{"compound": "4H-SiC", "space_group": "P63mc", "system": "interstitial H, in the lowest form on its migration path", "method": "DFT (r2SCAN)", "remark": "a rival form or path lies close; not checked against measurements", "lowest principal value of the elastic dipole (positive if it expands the crystal) (charge +1, Fermi level at the valence band top) [eV]": -0.1, "middle principal value of the elastic dipole (positive if it expands the crystal) (charge +1, Fermi level at the valence band top) [eV]": 1.8, "highest principal value of the elastic dipole (positive if it expands the crystal) (charge +1, Fermi level at the valence band top) [eV]": 7.2}
{"compound": "baddeleyite-type HfO2", "system": "Cu interstitial defect, in its lowest form at each charge", "method": "DFT (r2SCAN)", "remark": "not checked against measurements", "lowest principal value of the elastic dipole (positive if it expands the crystal) (charge +1, Fermi level at the valence band top) [eV]": 3.8, "middle principal value of the elastic dipole (positive if it expands the crystal) (charge +1, Fermi level at the valence band top) [eV]": 7.2, "highest principal value of the elastic dipole (positive if it expands the crystal) (charge +1, Fermi level at the valence band top) [eV]": 13.4}
{"compound": "alpha-Al2O3", "space_group": "R-3c", "system": "F on O's site next to a vacancy of O, in the lowest form on its migration path", "method": "hybrid DFT (HSE06)", "remark": "a rival form or path lies close; not checked against measurements", "lowest principal value of the elastic dipole (positive if it expands the crystal) (charge +1, Fermi level at the valence band top) [eV]": -5.0, "middle principal value of the elastic dipole (positive if it expands the crystal) (charge +1, Fermi level at the valence band top) [eV]": -1.8, "highest principal value of the elastic dipole (positive if it expands the crystal) (charge +1, Fermi level at the valence band top) [eV]": 5.7}
{"compound": "β-Si3N4", "space_group": "P63/m", "system": "Sb-for-N substitution, in its lowest form at each charge", "method": "DFT (r2SCAN)", "remark": "not checked against measurements", "lowest principal value of the elastic dipole (positive if it expands the crystal) (charge -2, Fermi level at the valence band top) [eV]": 8.7, "middle principal value of the elastic dipole (positive if it expands the crystal) (charge -2, Fermi level at the valence band top) [eV]": 27.8, "highest principal value of the elastic dipole (positive if it expands the crystal) (charge -2, Fermi level at the valence band top) [eV]": 36.6}